DFT results

formula, system, theory, remark, result
"fluorinated wurtzite ZnO(10-10), with 11.9 F per nm²", "surface Zn atom (bonded to 2 O and F, and to Cl of the adsorbate; 1.2 Å below the adsorbate-free surface's top heavy atom) beside reacted SiH2Cl2 (split into ClFH2Si (with F from the slab, with no bond to the surface) and Cl (on Zn)), coverage 0.75 per nm²", PBEsol ΔSCF on r²SCAN+rVV10 geometries, "its lab check passed, but had no case like this; the surface is metastable, as it has a lower form; other products may be lower", Zn 2p3/2 BE shift from the substrate signal 0.34 eV
clean Ru(0001), "Zn atom (bonded to 2 C, and to 2 Ru of the surface) of intact adsorbed ZnMe2, coverage 0.99 per nm²", RPBE ΔSCF on r²SCAN+rVV10 geometries, "not checked against measurements; at best metastable, as a reacted form is lower", "core-level Zn 2p3/2 binding-energy shift (relative to Zn bonded to 2 C in gaseous ZnMe2, after adding the adsorbate-free surface's work function) -2.29 eV"